First-principles data

Compound  Space group  Functional  Lowest zone-centre optic mode frequency (negative when imaginary) [1/cm]
Ti₃Ir₂CoAl₃ intermetallic  #189  SevenNet-l3i5 (machine-learned potential)  69.40
Ti2Nb4N3  Cm  PET-OMAD-S (machine-learned potential)  128.1